DFT results

Compound, Space group, Case, Method, Remark, Result
In2Al4N3Sb3, P3m1, on the lattice of Ga2Al4N3Sb3, r2SCAN+rVV10, -, theoretical electronic band gap 0.0 eV
K2AgFeH6, "P4/mmm, #123", -, AM05, -, net magnetic moment μ 0.2 μ_B/atom
In3Al2B3N8, "Pmm2, #25", -, PET-MAD-S 1.6 (machine-learned potential), doubtful: it includes the strain energy of another functional's geometry, formation energy -0.3 eV atom⁻¹
ordered GeS0.125Se0.875, "Pm, #6", -, rev-vdW-DF2, -, formation energy -0.3 eV atom⁻¹
BaSrCa2Ti4O12, "I4/mmm, #139", biaxially strained by +2% in the (001) plane, CHGNet 0.3.0 (machine-learned potential), -, atomic volume 13 Å3/atom
CuBiTe2, "R-3m, #166", -, HSEsol, -, theoretical electronic band gap 0.0 eV
ordered GaSe0.5S0.5, -, "sheet, under an in-plane biaxial strain of +0.5%", GGA-PBE, doubtful, orientationally averaged effective hole mass (harmonic average) 2.398 m0
tantalum diselenide, -, sheet, LDA, -, DOS within ~0.2 eV of EF 0.795 states/eV per atom; average two-dimensional elastic modulus E2D 92.01 N/m
Ni6SbTe2, I4mm, -, GGA-PBEsol, -, DOS within ~0.2 eV of EF 0.704 states/eV per atom
AlB2-type HfB2, P6/mmm, +0.8% biaxial strain in the (0001) plane, GGA-PBEsol, -, relative change in the (0001) interplanar spacing -0.449 %
CoAgAl2, P4/mmm, "-3.6% biaxial strain in the (001) plane, other dimensions held", GGA-PBEsol, -, average nearest-neighbor distance 2.486 angstrom; shortest Ag–neighbor distance in the first coordination shell 2.748 angstrom; maximum distance from Ag to its first-shell neighbors 2.752 angstrom
FeCo9, "P-6m2, #187", under 1.5 GPa pressure, GGA-PBE, -, a 2.484 angstrom; length of lattice vector c 20.24 angstrom; ρ 9.003 g/cc; average nearest-neighbor distance 2.465 angstrom; shortest Co–neighbor distance in the first coordination shell 2.459 angstrom; maximum distance from Co to its first-shell neighbors 2.541 angstrom
Ni2MgGe, "Fm-3m, #225", -, GGA-PBEsol, -, softest optical mode frequency at q = 0 (negative if unstable) 138.9 cm-1
titanium dioxide-II, "Pbcn, #60", biaxially strained by -0.5% in the (010) plane, GGA-PBEsol, -, elastic strain energy 0.658 meV per atom; mean in-plane stress σ∥ (positive = tensile) -1.797 GPa
FeCoPt, I4mm, -, WC, -, net magnetic moment μ 1.5 μ_B/atom
ordered Ge0.25Si0.75, "C2/m, #12", "ε_[100] = +0.75%, uniaxial", Tersoff (force field), -, atomic volume 21 Å3/atom